Within transition-state theory on r²SCAN+rVV10, MoCl5 adsorbed on a full inhibitor layer of (3-aminopropyl)triethoxysilane (bound by APTES + H* → SiC7H18NO2* + C2H6O; 1.4 per nm²) on amorphous SiO2 with 4.1 OH per nm² (1.45 nm² cell, gas at 10 Pa) (remark: not checked against measurements; one patch of a glass that a learned potential made; the slab has a lower form; with estimated vibrations) is found to have a log10 of the equilibrium fractional coverage by the intact molecule, ignoring reactions (400 °C) of -8.6.
the splitting of CH₂OH* into CH₂* and OH* on the scandium/silicon-terminated (010) face of ScSi (c the shortest axis, b the longest) was studied in harmonic transition-state theory on RPBE//rev-vdW-DF2, where its log10 of the forward rate constant in s⁻¹ (200 °C) equals 7.5, its log10 of the forward rate constant in s⁻¹ (300 °C) equals 8.6 and its log10 of the forward rate constant in s⁻¹ (400 °C) equals 9.4.
Within DFT-r2SCAN, the recoil ejection of SiCl from the surface of Si(100)-(2×1):Cl with one Cl per dimer Si atom (SiCl with 3 Si-Si bonds to the surface given a translational kick straight out along the normal, its Si starting 1.94 Å under the highest atom, in a 1.18 nm² cell at 0 K) is found to have a mean length of its Si-Si bonds to the surface (before the kick) of 2.38 Å, a Si-Cl bond length within the group (before the kick) of 2.06 Å and a total Bader charge of the group (before the kick) of -0.06 e.
Ta-terminated CuAl2-type Ta2Si(101) with a flat, clean surface (cut with its top layer 0.34 Å above the next (Si) layer, primitive surface cell) was studied in LAK + Boltzmann transport (remark: the same calculation in r2SCAN missed its lab check on pure metals), where its diffuseness 1 - p of electron scattering (share of drift momentum lost, 0 if specular) equals 0.832, its added resistivity times thickness per surface of a thick film (averaged over current directions) equals 26.07 μΩ cm nm, its added resistivity times thickness per surface of a thick film (current along [010]) equals 26.83 μΩ cm nm, its added resistivity times thickness per surface of a thick film (current along [10-1]) equals 25.33 μΩ cm nm, its diffuseness 1 - p of electron scattering (share of drift momentum lost, 0 if specular) (before relaxation) equals 0.837 and its added resistivity times thickness per surface of a thick film (if it were fully diffuse) equals 31.35 μΩ cm nm.
The reaction N-H* + MoCp2H2 → N-MoH(C5H5)2* + H2 (MoCp2H2 = bis(cyclopentadienyl)dihydridomolybdenum) at a full inhibitor layer of acetylacetone (enol) (bound by Hacac + NH2* → C5H7O2* + NH3; 3.4 per nm²), less one molecule per cell, on a-Si₃N₄ slab terminated by NH₂ (4.3 nm⁻²) and NH (4.3 nm⁻²) (A = 1.16 nm², P = 10 Pa) was studied in transition-state theory on optB88-vdW//r²SCAN+rVV10 (remark: not checked against measurements; a spectator ligand has slipped on or left its metal; an unconfirmed saddle; its edge-sharing tetrahedra may be unusually reactive; one patch of a glass that a learned potential made; the separated products may be too high; the slab has a lower form; with estimated vibrations), where its log10 of the net rate per site in s⁻¹, ignoring competing reactions (150 °C) equals -28.0, its log10 of the net rate per site in s⁻¹, ignoring competing reactions (250 °C) equals -22.9 and its log10 of the net rate per site in s⁻¹, ignoring competing reactions (350 °C) equals -19.5.
Within r²SCAN+rVV10, polar orthorhombic (Pca21) ZrO₂ with Mg on 3.12% of the cation sites and compensating vacancies on 1.56% of the O sites (epitaxially strained to the (111) plane of the polar phase at -3% biaxial strain, in its own lowest-energy orientation, single Zr₃₁MgO₆₃ SQS) (remark: not checked against measurements) is found to have a calculated band gap (counting any defect levels) of 4.0 eV.
the reaction 2 RuAl(s) + Ru(chd)(CO)3(g) → Al2O3(s) + 3 Ru(s) + 7 C(s) + 2 CH4(g) (chd: 1,3-cyclohexadiene) was studied in optB88-vdW//rev-vdW-DF2 (remark: this method missed its lab check, putting depositions too far uphill), where its electronic reaction energy equals -11.87 eV, its reaction free energy with each gas at 1 bar (200 °C) equals -11.71 eV, its reaction free energy with each gas at 1 bar (300 °C) equals -11.66 eV and its reaction free energy with each gas at 1 bar (400 °C) equals -11.59 eV.
Within r²SCAN ΔSCF on r²SCAN+rVV10 geometries, a surface Cu atom (bonded to 9 Cu, and to O of the adsorbate; 0.1 Å above the adsorbate-free surface's top heavy atom; one of 2 alike) beside intact adsorbed HCHO on clean Cu(111) surface (at a coverage of 1.14/nm²) is found to have a core-level Cu 2p3/2 binding energy (from the Fermi level, calibrated to one measured line) of 932.43 eV, a core-level Cu 2p3/2 binding-energy shift (relative to the substrate's own line) of -0.38 eV, an initial-state part of the Cu 2p3/2 shift (relative to the substrate's own line) of -0.38 eV and a final-state (screening) part of the Cu 2p3/2 shift (relative to the substrate's own line) of 0.00 eV.
the reaction cyclo[C(C(C)(CH2))CCHC(CH2)CHCH]* → cyclo[C(C(C)(CH2))CCC(CH2)CHCH]* + H* on Ru(10-15) was studied in rev-vdW-DF2 (remark: this method missed its lab check), where its activation barrier from the adsorbed reactant equals 0.45 eV.
a free-standing (0001) film of 8 cation layers cut from layered hexagonal (P63/mmc) GaN (clean slab, indexed to a 3.3 × 3.3 × 4.7 Å bulk cell) was studied in r²SCAN+rVV10 (remark: the same calculation in HSE06 missed its lab check; the k-mesh can miss a band edge), where its ionisation energy (from the bulk band edge, mean of both faces) equals 5.00 eV.
Within DFT-PBEsol, perovskite-type SrTiO₃ in which barium replaces 4 of the strontium atoms in 8 formula units (single SQS, fully relaxed, space group Cc, pseudocubic a ≤ b ≤ c) (remark: not checked against measurements; the cell is polar, so this may be a frozen ferroelectric's response; omits the quantum motion that keeps real SrTiO3 non-polar; includes local shifts around the defects) is found to have an ionic polarization from formal charges of 18.9 μC/cm².
Within r²SCAN + spin-orbit coupling, orthorhombic Ni₂BaP₄ [Immm, #71] (r²SCAN geometry, a < b < c setting) is found to have a ballistic conductance per area (across the (111) plane) of 0.338 ×10¹⁵ S/m².
Within rev-vdW-DF2, an antiparallel bilayer of boron phosphide on MoS2 midway between AbA Ba and AbA Cb stacking (sites labeled bottom to top, uppercase for anions and lowercase for cations, strained to the same lattice parameter) (remark: not checked against measurements; sensitive to the choice of valence shells) is found to have an energy relative to AbA Ba stacking of -5.45 meV per unit cell and an interlayer spacing between the facing atomic planes of 3.406 Å.
The reaction MoOCl4 → MoOCl3* + Cl* at a full inhibitor layer of acetic acid (bound by AcOH → C2H3O* + O* + ½ H2; 3.9 per nm²) on clean Mo(110) surface (A = 1.54 nm², P = 10 Pa) was studied in transition-state theory on optB88-vdW//r²SCAN+rVV10 (remark: not checked against measurements; from a constrained structure, not a true saddle; other bonds change too; with estimated vibrations), where its log10 of the reverse rate constant in s⁻¹ (400 °C) equals 3.3.
Within DFT-r2SCAN, RuAl [Pm-3m] (under a constant hydrostatic pressure of 8 GPa, in shear on (110) along [001], other stresses relaxed, stress and strain counted from the hydrostatic state) (remark: run without spin, though a magnetic state lies lower at the highest stress; past the first instability in r2SCAN) is found to have a stiffness of the softest long-wavelength acoustic wave (at 21% shear strain) of 18.9 GPa.
One He atom in vitreous Al₂SiO₅ was studied in r²SCAN on r²SCAN+rVV10 geometries (remark: not checked against measurements; a learned potential made the glass; in some cells counted from a lower form of the glass), where its solution energy at the lowest site (from the free gas, negative if bound, median over 5 cells) equals 0.07 eV.
[WO₂(OH)(H₂O)₃]+ (solvent: water) (S = 0 state in an octahedral environment) was studied in B3LYP-D4/C-PCM with 12 explicit outer waters, where its mean bond length from W to oxo equals 1.745 Å, its mean bond length from W to hydroxide equals 1.877 Å, its mean bond length from W to water equals 2.189 Å, its mean number of hydrogen bonds donated to the outer waters equals 7 and its mean number of hydrogen bonds accepted from the outer waters equals 3.5.
gaseous SeEtF (name: ethylfluoroselenium) was studied in binary-encounter-Bethe (BEB) theory on Hartree-Fock orbitals with an ωB97M-V threshold (remark: not checked against measurements), where its total electron-impact ionization cross section at 70 eV equals 9.94 Å², its total electron-impact ionization cross section at 100 eV equals 9.76 Å², its total electron-impact ionization cross section at 200 eV equals 7.85 Å², its total electron-impact ionization cross section at 500 eV equals 4.66 Å² and its total electron-impact ionization cross section at 1000 eV equals 2.84 Å².
Within CCSD(T)//ωB97X-D3(BJ), gaseous GaHEt (name: ethylhydridogallium) (remark: not checked against measurements) is found to have a vertical ionization energy of 7.27 eV, an adiabatic ionization energy of 6.35 eV, a vertical electron affinity of 0.71 eV, an adiabatic electron affinity of 1.12 eV and an anion vertical detachment energy of 1.43 eV.
Within PBEsol on r²SCAN+rVV10 geometries, Ge impurity replacing Zr at the 180° DW on (010) in the polar o-phase (Pca2_1) of ZrO₂ (same tetragonal distortion in both domains, no polar-layer offset, q = 0, defect at nonpolar parent coordinates (0, 0, 0), 54 Å² of DW per defect, DW motion without O leaving its cation tetrahedron) (remark: not checked against measurements) is found to have a barrier for the same area of wall without the defect of 0.098 eV.
Within RPBE on rescaled r²SCAN geometries (VASP), O in an interstitial site at the intrinsic (111) stacking fault in cubic Al (aluminium) [Fm3̄m, #225] (remark: not checked against measurements) is found to have a segregation energy (on the lowest site in the fault, negative if bound) of 0.010 eV.
Within HSE06 (relaxed in HSE06), the fluorine-on-oxygen substitutional defect in amorphous indium-gallium-zinc oxide (In:Ga:Zn molar ratio of 4:2:3) (O site, d(O–Zn) = 1.92, 1.99, 2.00 Å and d(O–In) = 2.17 Å in the defect-free cell) (remark: a learned potential made the glass; not checked against measurements; one site in one model; includes a lasting rearrangement of the glass; the glass itself moved as HSE06 relaxed it) is found to have a transition level below conduction band (+1/-1) of -0.55 eV.
Within harmonic transition-state theory on rev-vdW-DF2, bond cleavage in MoO(OH)Cl* yielding Mo(OH)Cl* and O* on the Mo/N-terminated (001) facet of β-phase Mo₂N (remark: this method missed its lab check on barriers) is found to have a log10 of the forward rate constant in s⁻¹ (200 °C) of -0.4, a log10 of the forward rate constant in s⁻¹ (300 °C) of 1.9, a log10 of the forward rate constant in s⁻¹ (400 °C) of 3.4 and a log10 of the backward rate constant in s⁻¹ (300 °C, per site at unit coverages) of 7.9.
the surface reaction CNH₂_ads → CNH_ads + H_ads on RhAl(110), Al/Rh termination was studied in RPBE//rev-vdW-DF2 (remark: a much lower path may exist), where its activation barrier from the adsorbed reactant equals 1.40 eV.
A Ga atom (neighbours O at 1.87, 1.91, 1.94, 1.96 and 2.05 Å; nearest metal Ga at 2.93 Å; 2.72 Å from the defect) at interstitial H (charge +1; as a hydroxyl; nearest metals Ga at 2.4 Å, Ga at 2.5 Å, Ga at 2.5 Å, Ga at 2.7 Å and Ga at 2.8 Å) in amorphous-phase Ga₂O₃ was studied in DFT-r2SCAN (remark: not checked against measurements; a learned potential made the glass; without the cell's charged background, about 0.2 eV higher per unit of positive charge; with the core hole its sign may differ), where its initial-state Ga 1s binding-energy shift (relative to its element's mean in the defect-free film) equals 0.53 eV and its initial-state Ga 1s binding-energy shift (relative to the same atom without the defect) equals 0.35 eV.
Within ωB97M-V/SMD//B3LYP-D4, the second transition state in the aqueous cleavage of the Si-O bond of Si(OH)3-OZr(OH)3 (a cluster model of a silicate of Zr) by water (3 further explicit waters, in pure water, associative path; at this point: Si-O breaks) is found to have a Si-O Wiberg bond order (bond to the leaving group) of 0.24, an intrinsic atomic orbital charge on the central Si of 1.89 e and an intrinsic atomic orbital charge on the leaving O of -0.84 e.
The reaction Sn(HCOO)* + F* + HCOOH(g) → Sn(HCOO)2* + HF(g) at a top Sn atom (originally bonded to 5 O and 1 F) on fluorinated rutile SnO2(110), with 9.3 F per nm² (1.29 nm² cell) was studied in ωB97M-V//r²SCAN+rVV10 (remark: not checked against measurements; a state may be metastable; sensitive to the slab's thickness), where its reaction energy of the ligand's uptake equals 0.73 eV.
the gas-phase ion-pair formation e⁻ + Ni(CO)(N2) → Ni(N2)⁻ (as loosely held pieces) + CO⁺ + e⁻ was studied in ωB97M-V//ωB97X-D3(BJ) (remark: not checked against measurements; unsure, as CCSD(T) disagrees; the double hybrid and the other functionals disagree), where its thermochemical threshold energy at 0 K equals 15.43 eV.
Within DD-r²SCAN, Mn on Si's site in 4H-SiC [P63mc] (in its lowest form at each charge) (remark: not checked against measurements) is found to have a lowest principal value of the elastic dipole (positive if it expands the crystal) (charge +1, Fermi level at the valence band top) of -0.8 eV, a middle principal value of the elastic dipole (positive if it expands the crystal) (charge +1, Fermi level at the valence band top) of 3.6 eV and a highest principal value of the elastic dipole (positive if it expands the crystal) (charge +1, Fermi level at the valence band top) of 3.6 eV.
Within PBE0-D3(BJ)//ωB97X-D3(BJ), gaseous IrF6 (name: iridium hexafluoride) (remark: the doublet is spin-contaminated, so the true gap may differ much) is found to have an electronic energy of the doublet relative to the quartet of 0.51 eV.
the deposition of MoSi₂(s) from Mo(C₆H₆)₂(g) and 4 SiH₃Cl(g), releasing 2 C₆H₆(g), 2 SiCl₂(g) and 6 H₂(g) was studied in ωB97M-V with measured sublimation enthalpies and rev-vdW-DF2's formation energy of the solid (remark: this method missed its lab check), where its reaction enthalpy at 298 K equals -1.12 eV.
the aqueous cleavage of the Si-Si bond of Si(SiH3)F2-SiH3 (a cluster model of silicon) by HF (6 further explicit waters, etchant at 1 mol/L, an alternative to the lowest path found, associative path) was studied in r²SCAN-D4/SMD//B3LYP-D4 (remark: this method missed its lab check), where its Gibbs energy barrier at 25 °C (largest rise from the reactants or any minimum reached first) equals 74.3 kJ/mol.